| Compound | Symmetry | Case | Theory | Remark | Result |
|---|---|---|---|---|---|
| adatom of silicon on the Si-terminated (10-12) facet of TaSi2 (C40) | - | without reconstruction, thermodynamically most stable termination | RPBE | not checked against measurements; uses lower magnetic states in which it wasn't relaxed; this ideal face wouldn't be stable in equilibrium | ΔE_f^eff vs. stoichiometric bulk at 300 °C -0.18 eV |
| Al adatom on the Al-terminated D0_22 Al3Ta(101) surface | - | without reconstruction, thermodynamically most stable termination | PBEsol | not checked against measurements; this ideal face wouldn't be stable in equilibrium | ΔE_f^eff vs. stoichiometric bulk at 300 °C -0.39 eV |
| Zr vacancy on Si-terminated C49 ZrSi2(021) | - | bulk-truncated surface | RPBE | not checked against measurements; its lowest form is Si vacancy plus Si on Zr's site; a lower form of the defect may exist; may not be converged with the cell's size; another, rearranged cut of this plane is lower; this ideal face wouldn't be stable in equilibrium | ΔE_f^eff vs. stoichiometric bulk at 300 °C 0.63 eV |
| intermetallic Cu3Al | Pmmn, No. 59 | Al_Cu–V_Cu defect complex, with lattice parameters ordered a < b | r2SCAN | this method missed its lab check on diffusion in compounds | effective defect formation energy in the stoichiometric compound at 300 °C 1.31 eV |
| Ni adatom on Ni/Si-terminated δ-Ni2Si(001) | - | without reconstruction, thermodynamically most stable termination | RPBE | not checked against measurements; this ideal face wouldn't be stable in equilibrium | ΔE_f^eff vs. stoichiometric bulk at 300 °C -0.21 eV |
| intermetallic Al2Sc | Fd-3m, No. 227 | native scandium interstitial | RPBE | not checked against measurements; its lowest form is Sc on Al's site plus Al interstitial | effective defect formation energy in the stoichiometric compound at 300 °C 4.25 eV; pair binding energy for Sc on Al's site and Al interstitial (energy released on pairing) 0.71 eV |
| the Nb adatom on Al-terminated D022 Al3Nb(101) | - | ideal cut, lowest-energy termination | RPBE | not checked against measurements; its lowest form is Nb on Al's site plus Al adatom; this ideal face wouldn't be stable in equilibrium | ΔE_f^eff vs. stoichiometric bulk at 300 °C 0.68 eV |
| single Sc vacancy at the mixed Sc/Si-terminated ScSi(010) surface (CrB type) | - | without reconstruction, thermodynamically most stable termination | PBEsol | not checked against measurements | ΔE_f^eff vs. stoichiometric bulk at 300 °C 0.72 eV |
| adatom of rhodium on B20 RhSi(100) with both Rh and Si in the outermost layer | - | without reconstruction, thermodynamically most stable termination | PBEsol | not checked against measurements | ΔE_f^eff vs. stoichiometric bulk at 300 °C 1.28 eV |
| Rh2Si | Pnma | Rh vacancy | RPBE | the same calculation in r2SCAN missed its lab check on diffusion in compounds | effective defect formation energy in the stoichiometric compound at 300 °C 1.33 eV |
| IrSi (iridium monosilicide) | Pnma, No. 62 | native iridium interstitial | r2SCAN | not checked against measurements; the perfect crystal would probably distort at 0 K; the crystal distorts easily, so it may depend on the cell; may not be converged with the cell's size | effective defect formation energy in the stoichiometric compound at 300 °C 1.98 eV |
| intermetallic Al3Li | Pm-3m, No. 221 | native aluminum interstitial | PBEsol | not checked against measurements; its lowest form is Al on Li's site plus Li interstitial | effective defect formation energy in the stoichiometric compound at 300 °C 2.17 eV; pair binding energy for Al on Li's site and Li interstitial (energy released on pairing) 0.03 eV |
| intermetallic Al3Hf | I4/mmm, No. 139 | hafnium vacancy, tetragonal D0_22-ordered, space group I4/mmm (No. 139) | RPBE | the same calculation in r2SCAN missed its lab check on diffusion in compounds | effective defect formation energy in the stoichiometric compound at 300 °C 1.82 eV |
| Al3Zr (zirconium trialuminide) | Pm-3m, No. 221 | Zr_Al–V_Al defect complex | r2SCAN | this method missed its lab check on diffusion in compounds | effective defect formation energy in the stoichiometric compound at 300 °C 1.78 eV |
| the La vacancy on La-terminated C15 Al2La(331) | - | ideal cut, lowest-energy termination | r2SCAN | not checked against measurements; this ideal face wouldn't be stable in equilibrium | ΔE_f^eff vs. stoichiometric bulk at 300 °C 1.01 eV |
| Si vacancy on the Si-terminated (112) surface of ThSi2-type LaSi2 | - | without reconstruction, thermodynamically most stable termination | r2SCAN | not checked against measurements; this ideal face wouldn't be stable in equilibrium | ΔE_f^eff vs. stoichiometric bulk at 300 °C 0.96 eV |